crystal  space group  theory  remark  calculated minimum direct band gap [eV]  expt.
NaTe2O4Cl  P4/mmm  HSE06  -  2.50  -
Rb₄In₂O₃  C2/m  HSE06  -  1.12  -
Ca₃Ti₂Ta₂N₈  C2/m  HSE06  -  1.68  -
NaYF4  P4/mmm  r²SCAN  -  7.89  -
CsTmS₂  P6₃/mmc  HSE06  4f levels left out  3.76  -
RbCeO₂(OH)  Pmma  r2SCAN+rVV10  -  2.22  -
Ga₄SbAs₃  I4̄2m  HSE06  -  1.08  GaAs0.75Sb0.25 (alloy, F-43m): band gap 1.08 eV (film, 300 K, photoemission)
gold monoiodide  P4₂/ncm  HSE06  -  2.61  -